[r²SCAN+rVV10] triclinic C20H12F6O4 (space group P-1): effective mass of electrons = 5.90 m_0
[r²SCAN with spin–orbit coupling] triclinic C16H15BrN2OS2 (space group P-1): valence-band spin splitting = 0.00 meV, k-linear spin-splitting coefficient of the valence band = 0.00 eV Å, spin-orbit-induced spin splitting in the conduction band = 0.00 meV, conduction-band spin-splitting coefficient α = 0.00 eV Å
[r2SCAN meta-GGA] orthorhombic Pt2TiGa intermetallic (space group Pmmn): stiffness coefficient c44 = 3.2 GPa, stiffness coefficient c55 = 32.6 GPa, stiffness coefficient c66 = 43.4 GPa
[r2SCAN meta-GGA] FrSr2Ta3O10 (space group P4/mmm): effective mass of electrons = 0.45 m_0
[r2SCAN meta-GGA] tetragonal La5Cu2Ge (lanthanum copper germanide) (space group I4/mcm): 4s-projected electron count per Ge site in the occupied bands = 1.4, barycentre of the filled part of the Ge 4s band referenced to the Fermi energy = -7.94 eV, 4p-projected electron count per Ge site in the occupied bands = 3.0, barycentre of the filled part of the Ge 4p band referenced to the Fermi energy = -1.79 eV
[r2SCAN meta-GGA] Pt8Al (space group I4/mmm): ρλ product along the least favorable axis = 7.18 ×10⁻¹⁶ Ω m²
[HSE06 hybrid DFT] monoclinic NiFe2Se4 (nickel iron selenide) (space group C2/m): computed band gap Eg = 0.00 eV
[r2SCAN meta-GGA] orthorhombic Ru2CaSiC (space group Cmcm): unscreened Drude ħω_p = 3.69 eV, minimum Drude plasma frequency over polarization directions = 2.98 eV, ħω of the lowest plasmon = 17.92 eV, solar absorptance at zero transmittance = 45 %, luminous transmittance T_lum for a 10 nm thin film = 32 %, width of the hyperbolic frequency range = 0.00 eV
[r²SCAN+U shifted to the HSE06 gap] marsturite (NaCaMn3Si5O15H): index of refraction at 27° to the a-axis for a wavelength of 589 nm = 1.69, principal index of refraction at λ = 589 nm with vibration direction 34° from c = 1.69, principal index of refraction at λ = 589 nm with vibration direction 56° from c = 1.71
[r²SCAN+rVV10] orthorhombic BaSrRhP (barium strontium rhodium phosphide) (space group Amm2): K0 = 52 GPa
[r2SCAN meta-GGA] tetragonal Zr3Fe2 intermetallic (space group P4/mmm): volume = 17.6 Å³/atom
[r²SCAN+U] monoclinic CoTi2O5 (cobalt titanium oxide) (space group C2/c): 3d-projected electron count per Co site in the occupied bands = 7.2, centroid of the occupied Co 3d PDOS (E_VBM = 0) = -2.77 eV, 3d-projected electron count per Ti site in the occupied bands = 1.9, centroid of the occupied Ti 3d PDOS (E_VBM = 0) = -4.20 eV, 2p-projected electron count per O site in the occupied bands = 5.0, centroid of the occupied O 2p PDOS (E_VBM = 0) = -3.51 eV